First-principles data

transition-state theory on HSE06-D3(BJ)//r2SCAN+rVV10 (no better than guessing on published processes) gives the initial uptake of (1,3-cyclohexadiene)(p-cymene)ruthenium with no inhibitor on native copper oxide, modeled as Cu2O(100) with 5.6 bridging OH groups per nm², versus amorphous SiO2 with 4.1 OH groups per nm² (precursor gas at 10 Pa) (remark: r2SCAN+rVV10 missed its lab check on sticking probabilities; first steps on ideal surfaces, not a film's selectivity; one patch of a glass that a learned potential made; the limits are for a further step that takes 1 s or no time; the slab has a lower form; this approach missed its lab check on selectivity; uptake on SiO2 may be too low; uptake on oxidised Cu is rough) a lower limit of log10 of the uptake rate on oxidised Cu over that on SiO2 (150 °C) of -7.6, a lower limit of log10 of the uptake rate on oxidised Cu over that on SiO2 (250 °C) of -6.0, a lower limit of log10 of the uptake rate on oxidised Cu over that on SiO2 (350 °C) of -4.8, a upper limit of log10 of the uptake rate on oxidised Cu over that on SiO2 (250 °C) of 2.4 and a upper limit of log10 of the uptake rate on oxidised Cu over that on SiO2 (350 °C) of 4.3.